TM gives WTi2Se6 (P-31m) a DOS near EF (about ±0.2 eV) of 0.382 states/eV per atom, a spin polarization around the Fermi energy of 11.20 % and a max. atomic spin moment ms of 1.013 μ_B. HSE12+SOC gives orthorhombic strontium molybdate(IV) (remark: doubtful) a DOS near EF (about ±0.2 eV) of 0.329 states/eV per atom. MACE-MPA-0 (machine-learned potential) predicts that HfV4CN4 (#160) has a C44 of 113.8 GPa, an isotropic Poisson ratio (VRH) of 0.311, a polycrystalline longitudinal sound velocity of 7.062 km/s, a polycrystalline transverse sound velocity of 3.700 km/s and a Debye temperature (elastic) of 583.6 K. r²SCAN gives the Ru-Ir-Ni compound RuIr6Ni (#123) a bulk modulus K of 351 GPa. WC gives the Sc-Pb compound Sc5Pb3 (#193) a DOS near EF (about ±0.4 eV) of 0.799 states/eV per atom. PET-MAD-S 1.6+D3(BJ) (machine-learned potential) predicts that BiTeF (P63mc) has a bulk modulus K of 32 GPa. rigid-ion Morse (force field) gives Li2BaSiO4 (lithium barium orthosilicate) (#121) a C44 of 28.10 GPa, an isotropic Poisson ratio (VRH) of 0.305, a polycrystalline longitudinal sound velocity of 5.653 km/s, a polycrystalline transverse sound velocity of 2.996 km/s and a Debye temperature (elastic) of 431.1 K. GGA-PBEsol predicts that Cd3Be2Se4Te (#44) has a computed VBM–CBM gap of 0.6 eV. SCAN gives Ba3HfGeO7 (#107) a me* of 0.61 m0. GGA-PBEsol gives the Rb-Ca-Mg-Bi compound Rb2CaMgBi2 (#115) a bulk modulus K of 19 GPa. r2SCAN+rVV10 predicts that LaScP2 (lanthanum scandium phosphide) (#166) (on the lattice of LaYP2) has a DOS near EF (about ±0.2 eV) of 0.064 states/eV per atom. optB88-vdW predicts that CrCo2Se4 (C2/m) has a magnetization M of 0.5 μB/atom. sX-LDA predicts that orthorhombic barium disilicide (#62) (at 8 GPa) has a computed VBM–CBM gap of 0.7 eV. As measured, BaSi2 (Pnma) at ambient pressure has a band gap of 1.3 eV. GGA-PBEsol predicts that VRhTe (vanadium rhodium telluride) (#216) has a V/N of 19 A^3/atom. MACE-MPA-0 (machine-learned potential) predicts that Ba2CdReO6 (Fm-3m) has a bulk modulus K of 113 GPa. GGA-PBEsol gives LiLuNiSn (F-43m) a lowest zone-centre optic mode frequency (negative when imaginary) of 149.1 1/cm. DFT-LDA gives TiPt5P (titanium platinum phosphide) (#123) (remark: doubtful: it includes the strain energy of another functional's geometry) a ΔEf of -0.7 eV/atom. mTASK gives Y3O4Br (#123) a computed minimum direct band gap of 4.399 eV. r2SCAN+rVV10 gives LiNiI4 (lithium nickel iodide) (#10) a ΔEf of -0.8 eV/atom. r²SCAN gives InGaB2N4 (P1) a crystal density of 5.885 g/cc, a mean nearest-neighbour (NN) spacing of 1.734 Å, a lattice parameter along the a axis of 6.031 Å, a unit cell dimension b of 6.034 Å and a c-axis length of 6.452 Å. PBE0 predicts that LiReO4 (I41cd) has a computed minimum direct band gap of 6.791 eV, a Hill shear modulus of 12.13 GPa, an E_Hill of 31.50 GPa, a C11 of 39.92 GPa, a C12 of 12.91 GPa and a C13 of 22.66 GPa. WC gives the Co-Pt-Pd compound CoPt2Pd (#123) (spins up-up-down-down) a magnetization M of 0.0 μB/atom. SCAN gives GePtO4 (#109) a me* of 0.46 m0. GGA-PBEsol predicts that YFeC2 (yttrium iron carbide) (#38) has a bulk modulus K of 177 GPa.